Simulation summary

crystal, space group, method, "holes' least distance to the next band, among the states near their edge [eV]", hole mass in the lightest direction [mₑ], distance from the holes' edge to the other spin's [eV], holes' distance to the next band at their edge [eV]
K2Ba3Hf2O5ClF5, P4/nmm, r2SCAN+rVV10, 0.00, 1.18, 0.00, 0.00